Computed values

Compound; System; Method; Remark; Result
clean molybdenum (110) surface; "reaction Mo(CO)6 → Mo(CO)5* + CO* at a full inhibitor layer of hexafluoroacetylacetone (enol) (bound by Hhfac → C5HO2F6* + ½ H2; 2.6 per nm²), less one molecule per cell,, 1.54 nm² surface unit cell"; rev-vdW-DF2//r2SCAN+rVV10; not checked against measurements; ΔEr for forming the adsorbed products from the non-interacting reactants -2.97 eV
amorphous SiO2 surface with an OH density of 4.1 nm⁻²; "reaction [C4H9O3P]H* + Hf(NMe2)4 → [C4H9O3P]Hf(NMe2)3* + HNMe2 (Hf(NMe2)4 = tetrakis(dimethylamido)hafnium) at a full inhibitor layer of butylphosphonic acid (bound by BuPO3H2 + OH* → PC4H10O3* + H2O; 3.4 per nm²), less one molecule per cell,, 1.45 nm² surface unit cell"; optB88-vdW//r2SCAN+rVV10; "not checked against measurements; a chelated product may be lower; one patch of a glass that a learned potential made; the slab has a lower form"; "ΔEr for forming the adsorbed products from the non-interacting reactants -3.29 eV; overall reaction energy, separated reactants to separated products -2.28 eV"
reaction Ru(cyclo[CH2CHCHCHCHCH])(PhEt)* → Ru(PhEt)* + cyclo[CH2CHCHCHCHCH]* on Ru(0001); PhEt: ethylbenzene; r2SCAN+rVV10//rev-vdW-DF2; this method puts whole depositions too far uphill; reaction energy for separately adsorbed reactants and products -0.74 eV
otherwise hydrogen-terminated Si(001) 2x1 surface; reaction Cl* + H* → HCl(g) (recombinative desorption) with one atom from each of two neighbouring top atoms that aren't dimerised (SiH-Cl and GeH-H), surface cell area 2.36 nm²; rev-vdW-DF2//r2SCAN+rVV10; not checked against measurements; "reaction energy to the separated products 0.73 eV; reaction energy to the adsorbed products, before desorption 0.60 eV; desorption energy of the gaseous product 0.14 eV"